crystal, system, functional, remark, result
(0001) face of beta-Si3N4 carrying 6.0 NH2 sites and 6.0 NH sites per nm², "band of the antisymmetric Si-N stretch of NH2 bonded to two Si (mixed with the bend of NH bonded to two Si; 2 modes per cell) at the reacting site after the step N-MoF5* + NH3 → N-MoF4(NH2)* + HF (earlier: MoF6 binds at N-H and loses F as HF; one surface proton had also moved), slab model with a cell area of 1.5 nm²", DFT (PBEsol), "not checked against measurements; the product may have lower forms; less sure, as it couples to atoms that were held; rough, from few k-points", "infrared intensity (per cell, summed over both in-plane directions) 280 km/mol"
hydroxylated m-HfO2(-111) (2.3 terminal OH and 2.3 μ-OH per nm²), "band of the Ta-Cl stretch of Cl bonded to Hf and Ta (mixed with the Ta-Cl stretch of Cl bonded to Ta; one mode per cell) at the reacting site after the step O-H* + TaCl5 → O-TaCl4* + HCl, slab model with a cell area of 1.3 nm²", DFT (PBEsol), "not checked against measurements; the product may have lower forms; less sure, as it couples to atoms that were held; rough, from few k-points", "infrared intensity (per cell, summed over both in-plane directions) 120 km/mol"
"SiO2(101) (α-cristobalite, 4.9 single silanols/nm²)", "band of the O-H stretch of OH bonded to Si (one mode per cell) at the reacting site after the step O-SiMe3* + MoO2Cl2 → O-MoO2Cl* + SiMe3Cl (earlier: SiMe3(NMe2) binds at O-H and loses NMe2 as HNMe2), slab model with a cell area of 1.6 nm²", DFT (PBEsol), not checked against measurements; the product may have lower forms, "infrared intensity (per cell, field normal to the surface) 42 km/mol"
"zinc-blende ZnS(110), with one H2S for each top Zn, a third of them split into SH and H", "band of the rock of SH2 bonded to Zn (mixed with the wag of SH2 bonded to Zn; the higher in wavenumber of 2 such; one mode per cell) at the reacting site after the step S-H* + MoO2Cl2 → S-MoO2Cl* + HCl, 1.2 nm² cell", rev-vdW-DF2, not checked against measurements; the product may have lower forms, "infrared intensity (per cell, field normal to the surface) 0.2 km/mol"
Ru(0001) with no preadsorbed species, "band of the antisymmetric deformation of CH3 bonded to N (mixed with the umbrella of CH3 bonded to N; the higher in wavenumber of 2 such; 16 modes per cell) at the reacting site after the step Ta(NMe2)5 → Ta(NMe2)4* + NMe2*, slab model with a cell area of 1.0 nm²", r2SCAN+rVV10, not checked against measurements; the product may have lower forms, "infrared intensity (per cell, field normal to the surface) 11 km/mol"
Mo(110) with no preadsorbed species, "band of the rock of CH3 bonded to N (mixed with the antisymmetric N-C stretch of CH3 bonded to N; the 4th highest in wavenumber of 4 such; one mode per cell) at the reacting site before the step NMe2* + H* → HNMe2 (earlier: HNMe2 dissociates at a bond to H), slab model with a cell area of 1.1 nm²", DFT (PBEsol), not checked against measurements, "infrared intensity (per cell, field normal to the surface) 0.0 km/mol"
"InAs(110), clean surface", "band of the Hf-Cl stretch of Cl bonded to Hf (the higher in wavenumber of 2 such; one mode per cell) at the reacting site after the step HfCl4 → HfCl3* + Cl*, slab model with a cell area of 1.6 nm²", DFT (PBEsol), not checked against measurements; the product may have lower forms, "infrared intensity (per cell, field normal to the surface) 26 km/mol"
otherwise H-covered Si(110), "band of the rock of CH3 bonded to Si (mixed with the wag of SiH2 bonded to C and Si; Si-C stretch of CH3 bonded to Si; the lower in wavenumber of 2 such; one mode per cell) at the reacting site after the step SiH3CH3(g) → SiH2CH3* + H* (at two bonded surface atoms (bare Si and bare Si)), 1.3 nm² cell", DFT (PBEsol), not checked against measurements; the product may have lower forms, "infrared intensity (per cell, field normal to the surface) 11 km/mol"
OH-terminated amorphous InGaZnO4 (6.9 OH nm⁻²), "band of the bend of OH bonded to Ga (the lower in wavenumber of 2 such; one mode per cell) at the reacting site after the step O-H* + AlMe3 → O-AlMe2* + CH4, slab model with a cell area of 1.2 nm²", rev-vdW-DF2, "not checked against measurements; one small patch, and a learned potential made the glass; the product may have lower forms", "infrared intensity (per cell, field normal to the surface) 16 km/mol"
adsorbate-free Ge(001)-(2x1), "band of the twist of SiH2 bonded to C and Ge (mixed with the rock of CH3 bonded to Si; one mode per cell) at the reacting site after the step SiH3CH3(g) → SiH2CH3* + H* (at the two atoms of one dimer (bare Ge and bare Ge)), slab model with a cell area of 2.6 nm²", rev-vdW-DF2, not checked against measurements; the product may have lower forms, "infrared intensity (per cell, field normal to the surface) 0.0 km/mol"